Computed values

When a Ga atom (bonded to 5 O; 3.28 Å from the defect) at an O vacancy holding two H (charge 0; as two H on metals; the missing O was bonded to 3 Ga; nearest metals Ga at 1.9 Å, Ga at 2.2 Å, Ga at 2.6 Å, Ga at 2.7 Å and Ga at 2.9 Å) in amorphous Ga₂O₃ is calculated with r²SCAN (remark: not checked against measurements; a learned potential made the glass; with the core hole its sign may differ), the Ga 1s binding energy shift in the initial-state approximation, relative to the Ga mean in the pristine film is -0.07 eV and the defect-induced initial-state shift in the Ga 1s binding energy of the same atom is 0.14 eV.
When a Ga atom (bonded to 4 O; 3.43 Å from the defect) at interstitial H (charge +1; as a hydroxyl; nearest metals Ga at 2.3 Å, Ga at 2.6 Å, Ga at 2.8 Å, Ga at 2.8 Å and Ga at 2.8 Å) in a-InGaO (In:Ga = 1:5) is calculated with r²SCAN (remark: not checked against measurements; a learned potential made the glass; without the cell's charged background, about 0.2 eV higher per unit of positive charge; with the core hole its sign may differ), the Ga 1s binding energy shift in the initial-state approximation, relative to the Ga mean in the pristine film is -0.14 eV and the defect-induced initial-state shift in the Ga 1s binding energy of the same atom is 0.11 eV.